Relaxed structures from a DFT study of one Sc atom on free-standing monolayer h-BN with a four-atom hole (one N and its three neighbours) whose 6 rim atoms each carry one H

They can include metastable forms and reference structures, such as a clean host or a free molecule. Learned potentials proposed many of the starting structures, and made any amorphous part.

A slab (B33H6N35Sc, net moment 1 μB), relaxed in r2SCAN+rVV10:
75
Lattice="14.9964 0 0 -7.4982 12.9873 0 0 0 14" pbc="T T F"
H 1.971 0.102 5.573
H 1.073 1.658 5.576
H 13.66 1.372 6.265
H 8.019 11.145 6.259
N 1.201 2.307 6.401
N -4.899 12.875 6.395
B 3.785 0.71 6.647
N 3.752 2.167 6.63
B 2.506 2.923 6.649
B -0.031 2.995 6.739
B -4.919 11.464 6.734
N -1.255 2.249 6.801
N -6.179 10.778 6.799
N 5.009 0.002 6.938
B 5.002 2.889 6.879
N 2.505 4.338 6.941
B 6.258 0.726 7.044
N 6.251 2.17 7.01
N 5.004 4.331 7.011
B 3.757 5.058 7.045
N -0.004 4.371 7.098
B 1.258 5.069 7.086
N -3.715 10.8 7.093
B -2.48 11.544 7.083
N 7.499 0.004 7.182
B 7.502 2.889 7.165
B 12.494 2.889 7.203
N 7.501 4.332 7.206
B 6.252 5.054 7.165
N 1.255 6.499 7.226
N 3.752 6.494 7.183
B 2.504 7.218 7.24
B 8.748 9.378 7.201
N -1.243 10.826 7.224
B 0.004 11.548 7.238
Sc 0.558 0.318 7.299
B 8.75 0.722 7.278
N 8.751 2.167 7.277
B 10.008 2.88 7.348
N -2.495 4.33 7.33
N 10.001 4.327 7.349
B -1.254 5.067 7.277
B 8.749 5.053 7.307
N 6.251 6.497 7.277
N 8.747 6.499 7.349
B 0.003 7.218 7.311
B 4.999 7.218 7.278
B 7.497 7.229 7.347
N -4.997 8.663 7.327
N 0 8.659 7.325
N 2.495 8.654 7.317
B -3.738 9.369 7.273
B -1.246 9.382 7.31
B 1.249 9.38 7.319
N 1.244 10.822 7.316
N 11.267 2.153 7.403
B 11.248 5.051 7.393
N -3.748 6.495 7.429
N -1.249 6.501 7.363
B -2.498 7.217 7.402
B 9.997 7.218 7.391
N -2.494 8.657 7.362
N 4.992 8.652 7.414
N 7.497 8.683 7.401
B 3.74 9.373 7.419
B 2.489 11.541 7.418
N 2.489 12.986 7.414
N 3.721 10.807 7.524
B 11.234 0.71 7.607
B 6.231 9.375 7.606
B 4.933 11.507 7.872
N 6.139 10.746 8.011
N 4.876 12.932 8.011
H 13.183 0.409 8.426
H 6.944 11.213 8.427

A slab (B33H6N35Sc, net moment 1 μB), relaxed in r2SCAN+rVV10:
75
Lattice="14.9964 0 0 -7.4982 12.9873 0 0 0 14" pbc="T T F"
H 1.222 1.439 5.094
N 1.228 2.327 5.568
H 13.689 1.275 5.666
N -1.289 2.264 5.86
B -0.038 2.957 5.854
B 2.481 2.921 5.964
N 3.717 2.158 6.132
N 2.482 4.34 6.21
N -0.024 4.356 6.189
B 4.978 2.884 6.276
B 12.476 2.886 6.267
B 1.228 5.063 6.264
N 4.984 -0.001 6.397
B 3.751 0.735 6.357
B 6.239 0.72 6.39
N 6.228 2.161 6.365
N 4.979 4.324 6.351
N 12.476 4.328 6.386
B -1.274 5.055 6.35
B 3.729 5.05 6.359
N 1.228 6.494 6.412
N -6.209 10.784 6.445
H 7.919 11.285 6.361
N -0.017 12.982 6.449
H 1.651 0.456 6.481
B 8.733 0.714 6.512
N 11.253 2.144 6.521
N 8.734 2.157 6.502
B 7.483 2.881 6.452
B 9.994 2.871 6.513
N 7.479 4.322 6.492
N 9.981 4.317 6.511
B 6.229 5.045 6.487
B 8.73 5.042 6.544
B 11.229 5.042 6.506
N -1.272 6.491 6.462
N 3.726 6.486 6.489
B -2.52 7.205 6.534
B -0.023 7.211 6.464
B 2.476 7.208 6.495
N -2.518 8.647 6.544
N -0.025 8.652 6.511
B -1.271 9.372 6.521
B 1.224 9.372 6.55
N -3.748 10.804 6.531
N -1.268 10.818 6.499
B -4.993 11.501 6.52
B -2.508 11.538 6.487
B -0.019 11.539 6.496
N 6.225 6.484 6.615
N 8.724 6.487 6.619
N 11.227 6.484 6.57
B 4.972 7.204 6.616
B 9.977 7.201 6.622
N 2.47 8.646 6.582
N 9.978 8.644 6.629
B -3.766 9.359 6.566
B 8.722 9.36 6.643
N 1.222 10.815 6.554
N -4.967 12.958 6.636
N 2.474 12.978 6.627
B 7.473 7.212 6.691
B 3.712 9.361 6.723
B 2.467 11.534 6.659
B 11.223 0.71 6.766
N 4.963 8.638 6.762
N 7.468 8.66 6.819
N 3.696 10.799 6.799
B 6.198 9.352 7.001
B 4.905 11.505 7.142
N 4.878 12.939 7.159
N 6.088 10.732 7.386
H 13.209 0.44 7.458
H 6.869 11.198 7.83
Sc 1.973 0.214 8.906

A slab (B33H6N35Sc, net moment 1 μB), relaxed in r2SCAN+rVV10:
75
Lattice="14.9964 0 0 -7.4982 12.9873 0 0 0 14" pbc="T T F"
H 1.291 1.337 5.542
H 13.711 1.316 5.628
N 1.272 2.278 5.916
N -1.259 2.258 6.009
B 0.008 2.928 6.102
B 2.513 2.878 6.322
B 12.514 2.867 6.447
N 3.744 2.127 6.527
N 0.013 4.327 6.453
N 2.516 4.311 6.522
B 1.265 5.032 6.547
B 6.261 0.689 6.616
N 6.26 2.133 6.631
B 5.003 2.851 6.599
N -2.486 4.303 6.622
B -1.237 5.029 6.596
N 0.016 12.955 6.634
B 3.764 0.692 6.733
B 8.762 0.689 6.69
N 8.769 2.13 6.699
N 11.288 2.116 6.689
B 10.026 2.847 6.709
B 7.513 2.853 6.692
N 5.013 4.296 6.66
N 10.016 4.292 6.749
B 3.763 5.019 6.661
N -1.236 6.465 6.713
N 1.265 6.468 6.678
B 0.013 7.184 6.71
N 0.014 8.626 6.738
N -1.23 10.789 6.71
N 1.26 10.789 6.743
B 0.013 11.511 6.682
N -2.486 12.954 6.65
N 7.513 4.295 6.762
B 6.262 5.016 6.778
B 8.764 5.017 6.819
B 11.265 5.018 6.756
N 3.764 6.459 6.775
N 11.262 6.458 6.85
B -2.484 7.18 6.801
B 2.512 7.179 6.76
N -2.481 8.62 6.82
N 2.51 8.621 6.824
B -1.237 9.345 6.754
B 1.26 9.345 6.766
B -2.476 11.509 6.75
Sc 7.531 12.31 6.831
N 2.514 12.953 6.801
B 11.254 0.692 6.937
N 6.262 6.458 6.919
N 8.76 6.459 6.947
B 5.01 7.17 6.909
B -3.729 9.338 6.917
N -3.703 10.778 6.894
B 2.496 11.51 6.851
B 7.511 7.184 7.036
B 10.014 7.181 6.955
N 10.016 8.619 7.038
B 3.747 9.332 6.977
N 3.727 10.777 7.035
N 5.001 8.612 7.055
B -4.944 11.475 7.101
N -4.924 12.936 7.089
N 7.504 8.627 7.237
B 8.776 9.37 7.182
N -6.179 10.79 7.228
B 6.234 9.3 7.327
B 4.898 11.488 7.424
N 4.92 12.922 7.384
H 1.889 0.481 7.631
N 6.119 10.73 7.687
H 13.173 0.457 7.847
H -0.003 0.518 8.287
H 6.728 11.007 8.458

A slab (B33H6N35Sc, net moment 1 μB), relaxed in r2SCAN+rVV10:
75
Lattice="14.9964 0 0 -7.4982 12.9873 0 0 0 14" pbc="T T F"
H 1.26 1.399 5.464
H 13.66 1.437 5.51
H 8.274 11.068 5.738
N 1.265 2.335 5.862
N -1.251 2.238 6.142
B 0.01 2.956 6.152
B 2.516 2.924 6.262
N 3.754 2.174 6.429
N 0.008 4.348 6.53
N 2.515 4.348 6.519
N 5.023 0.003 6.583
B 3.775 0.733 6.577
B 6.27 0.724 6.619
N 6.264 2.169 6.634
B 5.008 2.891 6.567
B 12.517 2.879 6.584
B 1.26 5.061 6.589
N 7.517 -0.001 6.694
B 7.514 2.886 6.736
N -2.486 4.32 6.732
N 5.014 4.335 6.655
B -1.24 5.052 6.684
B 3.761 5.055 6.665
N 1.254 6.495 6.733
N -6.255 10.849 6.668
N -3.728 10.817 6.741
N -1.239 10.822 6.729
B -4.964 11.544 6.744
B -2.482 11.548 6.688
B 0.008 11.543 6.743
B 8.764 0.718 6.783
N 11.29 2.138 6.831
N 8.769 2.161 6.786
B 10.025 2.874 6.818
N 7.512 4.33 6.796
N 10.014 4.321 6.835
B 11.262 5.045 6.839
B 6.26 5.052 6.791
N -1.246 6.492 6.779
N 3.756 6.493 6.805
B -2.494 7.212 6.836
B 0.003 7.213 6.771
B 2.502 7.208 6.811
N -2.498 8.655 6.812
N 0 8.655 6.797
B -3.744 9.378 6.819
B -1.247 9.379 6.779
B 1.248 9.373 6.844
N 1.249 10.818 6.838
N -4.925 12.964 6.771
B 8.76 5.05 6.86
N -3.744 6.492 6.891
N 6.256 6.495 6.924
N 8.752 6.498 6.94
B 5 7.208 6.931
B 10.002 7.22 6.94
N 2.494 8.647 6.899
N -5.006 8.671 6.934
B 8.737 9.398 6.939
Sc 7.125 12.592 6.854
N 2.511 12.98 6.928
B 7.501 7.223 6.999
B 2.487 11.535 6.973
B 11.251 0.712 7.079
N 4.989 8.644 7.098
N 7.492 8.68 7.122
B 3.732 9.356 7.06
H 1.791 0.485 7.194
N 3.71 10.795 7.157
B 6.223 9.353 7.322
B 4.895 11.485 7.537
N 4.925 12.942 7.556
N 6.117 10.74 7.787
H 13.003 0.423 8.283
H 6.758 11.061 8.536

A slab (B33H6N35Sc, net moment 1 μB), relaxed in r2SCAN+rVV10:
75
Lattice="14.9964 0 0 -7.4982 12.9873 0 0 0 14" pbc="T T F"
H 13.668 1.557 5.482
H 1.331 1.458 5.652
N -1.259 2.249 6.257
N 1.253 2.232 6.332
B 0.003 2.958 6.415
B 2.504 2.882 6.744
B 12.495 2.898 6.692
N 0.004 4.35 6.737
N -2.498 4.33 6.849
B -1.25 5.059 6.828
B 1.259 5.055 6.841
B 6.252 0.716 6.92
B 8.756 0.719 6.895
N 11.274 2.152 6.902
N 2.503 4.32 6.878
N -1.247 6.494 6.912
N 1.258 6.491 6.913
B 0.006 7.212 6.904
N 0.008 8.653 6.896
B -1.244 9.372 6.931
B 1.259 9.372 6.911
N -1.239 10.816 6.901
N 1.256 10.817 6.875
B 0.007 11.539 6.86
N 0.007 12.984 6.857
N 2.512 12.984 6.946
N 3.729 2.146 6.966
N 6.248 2.16 6.977
N 8.757 2.162 6.954
B 4.993 2.877 6.991
B 7.502 2.883 7.006
B 10.009 2.882 6.954
N 5.001 4.321 7.038
N 10.002 4.325 7.017
B 3.753 5.043 7.01
B 11.25 5.05 6.994
B -2.497 7.21 7.003
B 2.508 7.208 6.993
N -2.493 8.649 7.02
N 2.508 8.649 6.991
B -2.482 11.534 7.024
B 2.498 11.536 6.97
N -2.494 12.98 6.997
Sc -0.187 0.367 7.098
B 11.252 0.719 7.103
N 7.502 4.324 7.102
B 6.253 5.048 7.138
B 8.751 5.051 7.132
N -3.746 6.488 7.075
N 3.755 6.484 7.071
B 3.752 9.363 7.141
N 3.73 10.808 7.128
B 3.763 0.711 7.188
B 5.003 7.206 7.219
B 10.004 7.209 7.233
B -3.735 9.364 7.191
N -3.709 10.805 7.207
N 6.256 6.49 7.276
N 8.751 6.491 7.278
N -4.984 8.645 7.35
N 4.999 8.645 7.314
B 7.503 7.222 7.41
B -4.884 11.504 7.643
B 4.906 11.505 7.551
N 4.944 12.968 7.551
N 7.504 8.66 7.669
B 6.22 9.358 7.66
B 8.791 9.359 7.696
N -4.887 12.95 7.652
N 6.052 10.76 7.942
N -6.033 10.749 8.017
H 1.969 0.44 8.291
H 12.922 0.409 8.372
H 6.72 11.32 8.476
H 8.269 11.301 8.518

A slab (B33H6N35Sc, net moment 1 μB), relaxed in r2SCAN+rVV10:
75
Lattice="14.9964 0 0 -7.4982 12.9873 0 0 0 14" pbc="T T F"
H 1.953 0.148 5.671
H 1.103 1.576 5.72
H 13.683 1.303 6.431
N 1.196 2.279 6.44
H 7.974 11.191 6.43
N -4.923 12.876 6.425
N 3.73 2.149 6.645
N -1.306 2.291 6.628
N -6.163 10.702 6.623
B 3.791 0.688 6.659
B 2.498 2.932 6.652
B -0.059 2.97 6.705
B -4.952 11.444 6.699
B 4.991 2.876 6.883
N 2.495 4.353 6.874
N -2.476 12.963 6.876
B 6.257 0.707 7.007
N 6.236 2.154 6.996
N 4.988 4.316 6.996
N -0.016 4.359 7.032
B 1.243 5.065 7.028
B 3.745 5.057 7.007
N -3.728 10.787 7.031
B -2.485 11.524 7.027
B 7.488 2.875 7.142
B 12.467 2.901 7.063
B 6.238 5.04 7.143
B 8.75 9.339 7.062
N -0.001 12.977 7.149
B 8.744 0.711 7.241
N 8.738 2.155 7.236
N 7.486 4.317 7.181
N 12.483 4.334 7.231
B -1.267 5.06 7.201
N 1.244 6.493 7.184
N 3.744 6.49 7.151
N 6.24 6.482 7.238
B 2.495 7.211 7.211
B 4.992 7.209 7.243
N 9.999 8.637 7.231
B -3.746 9.353 7.202
N -1.248 10.81 7.182
B -0.002 11.535 7.209
N 11.251 2.15 7.296
B 9.994 2.872 7.281
N 9.987 4.318 7.288
B 8.736 5.039 7.261
B 11.235 5.045 7.321
N -1.257 6.493 7.306
N 8.737 6.483 7.289
B -2.507 7.206 7.345
B -0.006 7.21 7.273
B 7.489 7.211 7.283
B 9.991 7.2 7.322
N -2.5 8.645 7.307
N 2.49 8.646 7.3
N -0.006 8.65 7.302
N 7.492 8.661 7.297
B -1.253 9.369 7.272
B 1.243 9.371 7.303
N 1.24 10.813 7.298
N 11.24 6.484 7.371
N 4.989 8.644 7.364
B 3.737 9.365 7.382
B 2.486 11.533 7.38
N 2.487 12.978 7.362
B 11.235 0.711 7.494
B 6.237 9.366 7.497
N 3.721 10.801 7.468
B 4.95 11.511 7.729
N 6.164 10.759 7.824
N 4.907 12.939 7.82
H 13.248 0.425 8.12
H 6.997 11.253 8.122
Sc 1.773 1.005 8.329

A slab (B33H6N35Sc, net moment 1 μB), relaxed in r2SCAN+rVV10:
75
Lattice="14.9964 0 0 -7.4982 12.9873 0 0 0 14" pbc="T T F"
H 1.252 1.334 5.313
H 13.712 1.261 5.608
N 1.248 2.288 5.632
N -1.273 2.25 5.801
B -0.016 2.932 5.84
B 2.494 2.895 6.003
N -0.01 4.342 6.14
N 3.73 2.144 6.188
B 12.49 2.87 6.189
N 2.496 4.325 6.201
B 1.243 5.046 6.227
B 6.25 0.703 6.339
N 6.241 2.145 6.342
B 4.987 2.866 6.288
N 12.488 4.314 6.313
B -1.26 5.039 6.282
B 3.742 5.035 6.347
H 7.975 11.199 6.349
B 3.756 0.712 6.376
B 8.746 0.698 6.43
N 8.747 2.142 6.433
N 11.263 2.129 6.429
B 7.495 2.863 6.41
B 10.006 2.854 6.437
N 4.993 4.309 6.351
B 11.244 5.023 6.442
N -1.259 6.477 6.392
N 1.242 6.48 6.36
B -0.008 7.196 6.395
N -0.01 8.637 6.434
B -1.254 9.357 6.449
N -1.249 10.8 6.42
B -2.486 11.525 6.437
B -0.001 11.523 6.41
N -2.498 12.966 6.356
N -0.003 12.965 6.371
N 7.492 4.306 6.464
N 9.994 4.302 6.453
B 6.241 5.028 6.472
B 8.743 5.023 6.511
N 3.741 6.472 6.465
N 11.242 6.466 6.522
B -2.505 7.188 6.477
B 2.49 7.193 6.451
N -2.504 8.631 6.497
N 2.484 8.631 6.525
B 1.24 9.357 6.474
N -3.726 10.788 6.535
N 1.238 10.798 6.468
N 2.486 12.962 6.535
N 6.24 6.469 6.601
N 8.738 6.47 6.611
B 4.985 7.19 6.599
B 9.994 7.176 6.612
B -3.745 9.345 6.567
B -4.943 11.52 6.629
B 2.483 11.518 6.577
N -4.939 12.935 6.619
B 11.234 0.694 6.665
B 7.484 7.192 6.69
N 4.975 8.622 6.741
N 9.998 8.623 6.67
B 3.725 9.348 6.673
N 3.709 10.785 6.734
N 7.482 8.642 6.847
B 8.748 9.317 6.77
N -6.189 10.785 6.784
H 1.715 0.451 6.862
B 6.197 9.362 6.987
N 4.892 12.926 7.047
B 4.933 11.485 7.053
H 13.222 0.442 7.332
N 6.135 10.752 7.329
Sc 7.589 11.577 8.498
H 0.049 0.454 8.686

A slab (B33H6N35Sc, net moment 1 μB), relaxed in r2SCAN+rVV10:
75
Lattice="14.9964 0 0 -7.4982 12.9873 0 0 0 14" pbc="T T F"
Sc 7.518 10.969 5.662
H 1.25 1.309 5.899
H 13.751 1.312 5.881
N -1.258 2.28 6.181
N 1.26 2.278 6.194
B 0.001 2.954 6.28
B 2.501 2.912 6.525
B 12.496 2.913 6.508
N 0.001 4.374 6.538
N -2.502 4.355 6.639
N 2.502 4.355 6.65
B -1.251 5.078 6.62
B 1.252 5.078 6.625
N 7.498 0.022 6.656
B 6.254 0.746 6.708
B 8.742 0.746 6.701
N 3.739 2.179 6.733
N 6.248 2.19 6.742
N 8.748 2.19 6.734
N 11.258 2.18 6.712
B 4.993 2.906 6.744
B 10.004 2.907 6.731
N -1.25 6.518 6.7
N 1.251 6.518 6.703
B 0.001 7.236 6.698
N 0 8.677 6.702
B -1.246 9.398 6.733
B 1.247 9.398 6.731
N -1.243 10.84 6.708
N 1.242 10.84 6.705
B -0.001 11.566 6.673
N 5.015 0.02 6.797
N 9.982 0.02 6.783
B 7.498 2.912 6.762
N 5 4.353 6.78
N 7.498 4.356 6.834
N 9.997 4.353 6.77
B 3.747 5.069 6.769
B 11.251 5.069 6.759
N -3.745 6.51 6.845
B -2.496 7.232 6.787
B 2.497 7.232 6.79
N -2.492 8.674 6.816
N 2.493 8.674 6.815
B -2.479 11.565 6.816
B 2.478 11.565 6.806
B 11.216 0.751 6.944
B 6.248 5.074 6.868
B 8.749 5.075 6.863
N 3.746 6.51 6.851
B 3.781 0.751 6.966
N 6.25 6.52 7.002
N 8.747 6.52 6.998
B 4.988 7.226 6.989
B 10.01 7.226 6.985
B -3.728 9.388 6.971
B 3.729 9.389 6.965
N -3.712 10.833 6.976
N 3.711 10.833 6.964
B 7.499 7.237 7.11
N -4.971 8.66 7.114
N 4.974 8.662 7.114
N 7.499 8.694 7.34
B 6.207 9.369 7.334
B 8.794 9.37 7.329
B -4.893 11.563 7.311
B 4.894 11.565 7.284
N -4.856 12.982 7.402
N 4.86 12.983 7.371
N 6.121 10.824 7.539
H 1.788 0.495 7.592
H 13.213 0.495 7.56
N -6.12 10.82 7.575
H 6.692 11.26 8.249
H 8.343 11.22 8.338

A slab (B33H6N35), relaxed in r2SCAN+rVV10:
74
Lattice="14.9964 0 0 -7.4982 12.9873 0 0 0 14" pbc="T T F"
H 1.844 0.384 5.722
H 7.972 11.217 6.119
N -4.858 12.9 6.117
N -6.169 10.751 6.374
B -4.941 11.492 6.378
B 3.781 0.704 6.502
N 3.741 2.149 6.668
N -3.726 10.799 6.72
N -2.486 12.977 6.747
H 13.736 1.245 6.818
B 2.499 2.886 6.822
B 4.99 2.877 6.809
B 8.748 9.371 6.773
B -2.488 11.533 6.799
B 6.248 0.717 6.898
N 6.244 2.161 6.893
N 2.496 4.333 6.853
N 4.993 4.324 6.881
B 3.745 5.052 6.878
N 3.743 6.494 6.945
N 9.995 8.652 6.908
B -3.747 9.368 6.876
N -1.257 2.233 7.004
N 1.237 2.232 6.982
B -0.009 2.921 6.997
B 7.49 2.883 7.024
N 7.49 4.327 7.021
N -0.009 4.356 7.009
B 6.241 5.05 6.968
B 1.247 5.058 6.952
N 1.244 6.497 6.988
N 6.243 6.497 7.009
N 8.738 6.496 7.031
B -0.008 7.213 7.03
B 2.493 7.214 6.994
B 4.991 7.215 7.015
B 7.49 7.228 7.018
B 9.99 7.215 7.029
N -2.504 8.652 6.993
N -0.008 8.653 7.037
N 7.49 8.683 7.015
B -1.255 9.374 6.996
N -1.25 10.815 6.952
B -0.008 11.54 7.037
N -0.009 12.983 7.034
B 8.739 5.05 7.073
B -1.263 5.058 7.079
N -1.26 6.497 7.063
N 11.237 6.494 7.102
B -2.509 7.214 7.061
N 2.487 8.652 7.072
N 4.986 8.652 7.136
B 1.239 9.374 7.077
N 1.233 10.815 7.123
B 8.732 0.717 7.159
H 1.239 1.242 7.159
N 8.736 2.161 7.155
B 9.99 2.878 7.228
B 12.481 2.886 7.189
N 9.987 4.324 7.157
N 12.484 4.333 7.173
B 11.235 5.051 7.16
B 3.732 9.368 7.179
B 6.234 9.372 7.259
N 3.712 10.8 7.333
B 2.473 11.533 7.263
N 2.47 12.978 7.307
N 11.241 2.15 7.356
B 11.203 0.706 7.53
N 6.158 10.754 7.648
B 4.93 11.495 7.654
H 7.017 11.222 7.892
N 4.851 12.905 7.903
H 13.153 0.393 8.278
